## In₄NP₃ (Amm2), silicon-for-indium substitution (next to 4 P), 1/16 substitution
PBEsol results
substitution energy E_sub: -1.0 eV

## AlCuAg₂ (P4mm), zinc-for-aluminum substitution, 1/8 substitution
PET-OMAD-S (machine-learned potential) results
remark: doubtful: it relaxed to a cell whose proportions differ from the given one's by over 8%
substitution energy E_sub: 0.2 eV

## Cd3Zn3S2Se4 (Cm), Hg substituting for Zn (site 2 of 3), 1 in 9
r2SCAN+SOC results
remark: doubtful: it includes the strain energy of another functional's geometry
substitution energy E_sub: 1.2 eV

## Hg3Zn2Se5 (Cm), Cd substituting for Hg (site 2 of 3), 1 in 9
r2SCAN results
substitution energy E_sub: -1.0 eV